crystal, space group, case, method, remark, result
Pd₂In₃, No. 164, "tin incorporated on the palladium sublattice (Sn_{Pd}), 1 of 12 replaced", r2SCAN, doubtful, D(E) averaged from about 0.4 eV below to about 0.4 eV above EF 0.239 states/eV per atom
MoCrP4, Cm, -, PET-OMat-S (machine-learned potential), -, formation enthalpy -0.5 eV atom⁻¹
VPt₈, -, "film, in (110) orientation,, ≈12-Å-thick layer", PBEsol+DMFT, -, maximum long-time d-shell magnetic moment in the paramagnetic phase 0.250 μB; maximum short-time (τ = 0) d-shell moment 1.855 μB; mass enhancement m*/m 1.045
ZrSnTe₄, No. 36, -, rev-vdW-DF2, -, formation enthalpy -0.5 eV atom⁻¹